DFT-PBEsol gives the neutral point defect V(Mg) in tetragonal MgNNiRh2 in No. 123 (30-atom simulation cell) a D(E) averaged from about 0.4 eV below to about 0.4 eV above E_F of 0.764 states/eV per atom.

DFT-HSE06 gives orthorhombic Co3Mn4Ni in No. 42 a D(E) averaged from about 0.4 eV below to about 0.4 eV above E_F of 0.524 states/eV per atom.

DFT-r2SCAN gives Pb substituting for Hf in HfNi2Si2 in I4/mmm (1 in 5) a D(E) averaged from about 0.4 eV below to about 0.4 eV above E_F of 0.500 states/eV per atom.

DFT-HSE06 gives Ba3Ga2Ge2 in Immm a D(E) averaged from about 0.4 eV below to about 0.4 eV above E_F of 0.295 states/eV per atom.

r2SCAN+D3(BJ) gives triclinic AuHTe in No. 2 a D(E) averaged from about 0.4 eV below to about 0.4 eV above E_F of 0.106 states/eV per atom.

HISS gives hexagonal Hf2InN in No. 194 a D(E) averaged from about 0.4 eV below to about 0.4 eV above E_F of 0.278 states/eV per atom.

SOGGA predicts that hexagonal BaBiPt in No. 187 has a D(E) averaged from about 0.4 eV below to about 0.4 eV above E_F of 0.639 states/eV per atom.

DFT-r2SCAN predicts that Ga substituting for Ge in Zr3RuAl3Ge2 in P31m (1 in 6) has a D(E) averaged from about 0.4 eV below to about 0.4 eV above E_F of 0.490 states/eV per atom.

HSEsol gives the point defect Sc(Ba) in cubic perovskite BaMoO3 in No. 221 (with 25% scandium) (remark: doubtful: the cell's symmetry or starting geometry may have kept it from a lower structure) a D(E) averaged from about 0.4 eV below to about 0.4 eV above E_F of 0.433 states/eV per atom.

r2SCAN+SOC gives the point defect Hg(Ga) (5-fold site) in tetragonal Al4Ga3La2Zn in No. 115 (substituted fraction x = 1/12) a D(E) averaged from about 0.4 eV below to about 0.4 eV above E_F of 0.358 states/eV per atom.

DFT-PBEsol predicts that orthorhombic CuTi2V2 in No. 69 has a D(E) averaged from about 0.4 eV below to about 0.4 eV above E_F of 1.212 states/eV per atom.

SCAN gives the point defect Sn(Ga) in tetragonal AlGaHf in No. 129 (substituted fraction x = 1/8) a D(E) averaged from about 0.4 eV below to about 0.4 eV above E_F of 0.404 states/eV per atom.

DFT-r2SCAN predicts that hexagonal Bi3Ga3Y10 in No. 189 has a D(E) averaged from about 0.4 eV below to about 0.4 eV above E_F of 0.633 states/eV per atom.

DFT-r2SCAN gives the neutral point defect H(i) in trigonal CuO6SrTe in No. 149 (27-atom simulation cell) a D(E) averaged from about 0.4 eV below to about 0.4 eV above E_F of 0.154 states/eV per atom, a near-E_F spin polarization of 66.50 %, a total spin moment m_s of the cell of 4 μB and a highest spin moment of any atom of 1.009 μB.

optB88-vdW gives the point defect Cd(Ga) (site 7 of 7) in tetragonal Ga11Ti5 in No. 99 (with 9.09% cadmium) a D(E) averaged from about 0.4 eV below to about 0.4 eV above E_F of 0.435 states/eV per atom.

AM05 gives monoclinic Au2HfHgLi2 in No. 8 a D(E) averaged from about 0.4 eV below to about 0.4 eV above E_F of 0.367 states/eV per atom.

DFT-PBEsol gives the neutral point defect Ag(Cu) in rhombohedral Ag2Al2Cu in No. 160 (35-atom simulation cell) a D(E) averaged from about 0.4 eV below to about 0.4 eV above E_F of 0.291 states/eV per atom.

HSE12s predicts that the neutral point defect V(Pt) (site 4 of 4) in tetragonal AuNb2Pt9 in No. 123 (24-atom simulation cell) has a D(E) averaged from about 0.4 eV below to about 0.4 eV above E_F of 0.329 states/eV per atom.

DFT-r2SCAN gives the neutral point defect Al(Ti) (next to 6 Al, 1 Pt and 7 Ru) in rhombohedral Al3PtRu4Ti2 in No. 160 (30-atom simulation cell) a D(E) averaged from about 0.4 eV below to about 0.4 eV above E_F of 0.342 states/eV per atom.

r2SCAN+D3(BJ)-ATM gives a neutral Pd vacancy in Y2Pd2Ga in P4/mbm (30-atom cell) a D(E) averaged from about 0.4 eV below to about 0.4 eV above E_F of 0.557 states/eV per atom.

r2SCAN+D3(BJ)-ATM predicts that rhombohedral MgS8Sr3Y3 in No. 166 has a D(E) averaged from about 0.4 eV below to about 0.4 eV above E_F of 0.194 states/eV per atom.

DFT (LDA) gives CoNiB in Fdd2 a D(E) averaged from about 0.4 eV below to about 0.4 eV above E_F of 0.903 states/eV per atom.

OFR2 gives Al substituting for Ge in SrAgCuGe2 in I-4m2 (25% Al) a D(E) averaged from about 0.4 eV below to about 0.4 eV above E_F of 0.347 states/eV per atom.

DFT-HSE06 gives Ti17MoSi6C6 in Amm2 a D(E) averaged from about 0.4 eV below to about 0.4 eV above E_F of 0.422 states/eV per atom.

vdW-DF3-opt2 gives tetragonal Mo4Si3V in No. 140 a D(E) averaged from about 0.4 eV below to about 0.4 eV above E_F of 0.641 states/eV per atom.

DFT-HSE06 gives trigonal AlCoFe7Nb3 in No. 156 (remark: not the ground state) a D(E) averaged from about 0.4 eV below to about 0.4 eV above E_F of 0.427 states/eV per atom, a near-E_F spin polarization of 24.70 % and a highest spin moment of any atom of 3.026 μB.

DFT (LDA) predicts that the neutral point defect V(N) (next to 6 Hf) in rhombohedral Hf6N7Ti in No. 148 (28-atom simulation cell) has a D(E) averaged from about 0.4 eV below to about 0.4 eV above E_F of 0.350 states/eV per atom.

AM05 predicts that monoclinic GeIn5SSe3 in No. 8 has a D(E) averaged from about 0.4 eV below to about 0.4 eV above E_F of 0.266 states/eV per atom.

r2SCAN+rVV10 gives the neutral point defect W(Se) (site 2 of 4) in trigonal NbSe4Te4W3 in No. 156 (36-atom simulation cell) a D(E) averaged from about 0.4 eV below to about 0.4 eV above E_F of 0.340 states/eV per atom.

DFT-PBEsol gives monoclinic Ag8Al3Ga3 in No. 6 a D(E) averaged from about 0.4 eV below to about 0.4 eV above E_F of 0.287 states/eV per atom and a ΔH_mix relative to Ag4Al3 (R3m) and Ag4Ga3 (R3m) of 0.240 meV atom⁻¹.

HSE12s gives the neutral point defect Si(Co) in ThCr2Si2-type Co2Si2Sr in No. 139 (25-atom simulation cell) a D(E) averaged from about 0.4 eV below to about 0.4 eV above E_F of 0.247 states/eV per atom.

DFT-r2SCAN predicts that MoRu2Ni2 in I4mm has a D(E) averaged from about 0.4 eV below to about 0.4 eV above E_F of 1.191 states/eV per atom.